Computed values

triclinic LiBrO3·H2O [P1, triclinic], wavelength: 532 by at 532 nm, r²SCAN carried to HSE06's gap by Miller's rule => max. d_eff (phase-matched, λ = 532 nm) 3.53 pm/V, squared phase-matched non-linear coefficient over refractive index cubed at 532 nm 3.188 pm²/V², d_powder(532 nm) 3.70 pm/V, maximum SHG coefficient d for parallel pump and harmonic polarizations at 532 nm 7.99 pm/V
beta-gallium oxyhydroxide, wavelength: 532 by at 532 nm, r²SCAN carried to HSE06's gap by Miller's rule => max. d_eff (phase-matched, λ = 532 nm) 0.00 pm/V, squared phase-matched non-linear coefficient over refractive index cubed at 532 nm 0.00 pm²/V², d_powder(532 nm) 0.70 pm/V, second-order nonlinear coefficient d at 532 nm for identically polarised fields, maximised over direction 1.00 pm/V